DFT results

Q: What does DFT-PBEsol give for the point defect Hf_Zr (site 1 of 2) in Ru2 Si3 W1 Zr3 (Amm2) (11.1% Hf substitution)?
A: The lattice constant a is 3.498 Å, the b lattice parameter is 11.77 Å, the c lattice constant is 6.899 Å, the average bond length at the dopant site (11 nearest neighbors) is 2.857 Å and the relative change in mean atomic volume is -0.265 %.

Q: What does DFT-r2SCAN give for Cl substituting for C in V2AlC MAX phase (P63/mmc) (12.5% Cl)?
A: The lattice constant a is 2.925 Å, the c lattice constant is 13.14 Å, the average bond length at the dopant site (6 nearest neighbors) is 2.171 Å and the relative change in mean atomic volume is 2.829 %.